{"formula": "the aqueous cleavage of the Si-Si bond of SiF-Si at a corner of a ten-atom cage cut from silicon and capped with H, as on a (111) face (a cluster model of silicon) by HF2⁻ with NH4⁺", "case": "3 further explicit waters, etchant at 1 mol/L, its parts already together, associative path", "xc": "ωB97M-V/SMD//B3LYP-D4", "remark": "this method missed its lab check", "electronic energy of the reactant complex relative to the separated reactants [kJ/mol]": -27.6, "electronic energy of the first transition state relative to the separated reactants (Si-F forms and H transfer) [kJ/mol]": -6.4, "electronic energy of the first intermediate relative to the separated reactants (adduct) [kJ/mol]": -25.1, "electronic energy of the second intermediate relative to the separated reactants (with the bond broken and a new group on the center) [kJ/mol]": 18.6, "electronic energy of the third transition state relative to the separated reactants (2 H transfers) [kJ/mol]": 41.9, "electronic energy of the product complex relative to the separated reactants [kJ/mol]": -142.2}
{"formula": "AlCu3", "sg": "Pmmn", "case": "self-supporting film (orientation (001), thickness 0.89 nm), a shorter than b, 8 atomic layers, Al/Cu-terminated on both faces, cut 0.77 Å above the next Cu layer, 300 K, current along [010]", "xc": "PBEsol on rescaled r²SCAN geometries", "remark": "not checked against measurements", "ballistic conductance per width (Fermi level shifted by -0.2 eV) [G₀/nm]": 10.7, "ballistic conductance per width (Fermi level shifted by -0.1 eV) [G₀/nm]": 9.85, "ballistic conductance per width (Fermi level shifted by +0.1 eV) [G₀/nm]": 10.0, "ballistic conductance per width (Fermi level shifted by +0.2 eV) [G₀/nm]": 10.8}